compound  space group  case  functional  remark  result
Ga₂Al₃N₅(001)  C2/m, No. 12  9.2 Å film  HSEsol  -  electron affinity 2.63 eV
MgLu₂Ge₂  P4/mbm, No. 127  -  r2SCAN  -  energy of formation -0.80 eV per atom
Nb₂Mo₂S₇Se  P3m1, No. 156  neutral S-site vacancy (V_S) (site 6 of 7), 36-atom cell  r2SCAN  -  density of states within about 0.4 eV of the Fermi level 0.428 states/eV per atom
MoGaO₃(110)  C2/c, No. 15  13.4 Å film  r2SCAN+rVV10  not the ground state  largest spin moment on one atom 1.948 μB
In8PAs6Sb  Cm  neutral As vacancy (site 2 of 6), 32-atom cell, from the pure elements  PBEsol  doubtful: it relaxed to a cell whose proportions differ from the given one's by over 8%  defect formation energy 2.19 eV
NiNb2S4Se2  -  Te substituting for S (next to 3 Nb) in a sheet, 1 in 12  BEEF-vdW  doubtful  work function 5.50 eV
HCrO₂  Cc, No. 9  neutral O-site vacancy (V_O) (site 1 of 2), 32-atom cell, from the pure elements  PBEsol  doubtful: it relaxed to a cell whose proportions differ from the given one's by over 8%  defect formation energy 4.30 eV
Mg₇In₂(101̄1)  P3̄1m, No. 162  8.1 Å film  GAM  -  computed band gap 0.00 eV
Ta₃W₃Mo  R3m, No. 160  Re on the Mo site (Re_Mo), 1 in 4  r2SCAN  -  substitution energy -0.54 eV
Au  -  substitutional Zr (Zr_Au), 1 in 27  MN15-L  -  density of states within about 0.4 eV of the Fermi level 0.365 states/eV per atom
Sc₃CuO₆  P1̄, No. 2  -  MACE-MPA-0+D3(BJ) (machine-learned potential)  -  shear modulus (Hill average) 72.93 GPa; Young's modulus (Hill average) 191.8 GPa; highest zone-centre vibration of the computed cell 637.6 cm⁻¹; Poisson's ratio (Hill average) 0.315; longitudinal speed of sound in a polycrystal 7.785 km/s; transverse speed of sound in a polycrystal 4.045 km/s
K₄H₃F  I4/mmm, No. 139  -  r2SCAN  -  computed band gap 4.15 eV
Pb₄SnSSe₄(112̄0)  R3m, No. 160  4.3 Å film  revTPSS  -  ionization potential 4.65 eV
Zr4SnSe5Te5  P3m1  neutral Se vacancy (site 2 of 5), 45-atom cell  r2SCAN+D3(BJ)-ATM  -  density of states within about 0.4 eV of the Fermi level 0.309 states/eV per atom
PtPd₅(100)  C2/m, No. 12  4.5 Å film  HSE06  -  work function 5.28 eV
Bi₂SbTe  R3̄m, No. 166  -  PET-MAD-S 1.6 (machine-learned potential)  doubtful: it relaxed to a cell whose proportions differ from the given one's by over 8%  energy of formation -0.07 eV per atom
D019 WIr3  P63/mmc  Au substituting for Ir, 1 in 18  HSE06  -  substitution energy 2.19 eV
ilmenite NiTiO3  R-3  Ga substituting for Ti, 1 in 8  PBEsol  not the ground state  net spin moment of the cell 15 μB; largest spin moment on one atom 1.481 μB
MnGa  R-3m  -  PBEsol  -  density of states within about 0.4 eV of the Fermi level 0.914 states/eV per atom; spin polarisation near the Fermi level 23.13 %; largest spin moment on one atom 1.987 μB
Y4ScS4  I4/m  -  PET-MAD-S 1.6 (machine-learned potential)  -  lowest optical phonon at the zone centre (negative if imaginary) 97.06 cm⁻¹
CsO₄Br  I4₁/amd, No. 141  -  MGGAC  -  computed band gap 5.05 eV
Sn₃Ge₃N₈  Imm2, No. 44  -  HSE06  -  volume 11.4 Å³ per atom
KOsOCl₄  C2/m, No. 12  nanosheet, 2 layers  HSE06+D3(BJ)  -  density of states within about 0.2 eV of the Fermi level 0.429 states/eV per atom
ZrP₂O₇  Pnnm, No. 58  -  r2SCAN+rVV10  -  computed widest gap near the Fermi level 4.928 eV; computed gap between filled and empty levels 4.928 eV
Ta7Nb5  Cmmm  Mo substituting for Nb (site 3 of 3), 1 in 10  r2SCAN  -  density of states within about 0.4 eV of the Fermi level 1.279 states/eV per atom
γ-Ti3O5  C2/c  W substituting for Ti (site 1 of 2), 16.7% W  TM  -  density of states within about 0.4 eV of the Fermi level 0.445 states/eV per atom
BaPbCr2O8  I-4  -  HSE06  -  density 5.330 g/cm³; mean distance to the nearest neighbour 1.813 Å; lattice constant a 5.287 Å; lattice constant c 12.85 Å; mean distance from Ba to its 8 nearest neighbours 2.754 Å; mean distance from Pb to its 8 nearest neighbours 2.688 Å
Ga₂SeS  R3m, No. 160  nanosheet, 1 layer  HSE06@PBE  -  computed smallest direct gap 3.280 eV
TaV₃Ga₂C₂(112̄0)  P3m1, No. 156  5.9 Å film  r2SCAN  -  density of states within about 0.2 eV of the Fermi level 0.648 states/eV per atom
HfMoSi₄  P4/mmm, No. 123  neutral Mo-site vacancy (V_Mo), 24-atom cell, from the pure elements  LAK  doubtful: it includes the strain energy of another functional's geometry  defect formation energy 4.54 eV
Ag₃AsSe₄  P4̄3m, No. 215  neutral Ag-on-As antisite defect (Ag_As), 32-atom cell  HSE06  -  density of states within about 0.4 eV of the Fermi level 0.439 states/eV per atom
CdGeN₂  -  thin film exposing the (010) face, about 14 Å thick (on the ordered crystal's own axes)  HSE06  -  computed smallest direct gap 2.267 eV